When YMgAl4 intermetallic (F-43m) is calculated with MACE-MPA-0 (machine-learned potential) (remark: without LO-TO splitting), the highest-frequency Γ mode without LO–TO splitting is 352 cm^-1.
When AlIn4P3Sb2 (Imm2) is calculated with r²SCAN, the crystal density is 4.862 g/cm^3, the ⟨dNN⟩ is 2.603 Å, the length of lattice vector a is 4.288 Å, the b-axis lattice constant is 4.317 Å, the length of lattice vector c is 30.35 Å and the mean distance d_avg of the 4 nearest atoms from the P site is 2.566 Å.
When niobium telluride (Nb5Te2) (I4/mmm) (+1% equibiaxial strain in (001)) is calculated with r²SCAN+D3(BJ) (remark: doubtful), the strain energy per atom is 2.641 meV atom⁻¹.
When NiSr2O3F (P4/nmm) is calculated with r²SCAN+rVV10, the E_form is -2.7 eV per atom.
We ran PET-OMAD-S+D3(BJ) (machine-learned potential) on AlLi2BSe4 (I-4) and found that its mean atomic volume is 19 Å^3/atom.
When molybdenum gallium carbide (Mo2GaC) (P-6m2) is calculated with v2-sregTM, the near-Fermi-level density of states (DOS, window half-width ≈ 0.2 eV) is 0.587 states/eV per atom and the ⟨vF⟩ is 3.719 10⁵ m/s.
We ran r²SCAN on BeSiSb2 (Aem2) and found that its E_form is 0.1 eV per atom.
We ran rVV10 on K2TeI6 (R-3) and found that its minimum optical phonon frequency ω_min at the Γ point (imaginary modes negative) is 23.55 cm^-1.
When magnesium cadmium zinc selenide (MgCd3Zn2Se6) (Cm) (-0.5% equibiaxial strain in (001)) is calculated with PBEsol, the mean atomic volume is 26 Å^3/atom.
We ran PBEsol on spinel CdSc2S4 and found that its electron effective mass is 0.24 m0.
We ran PBEsol on tantalum oxide (Ta2O5) (Pbam) and found that its electron effective mass is 0.69 m0.
We ran HSE06 on thortveitite (Sc2Si2O7) (C2/m) and found that its calculated direct band gap is 6.620 eV.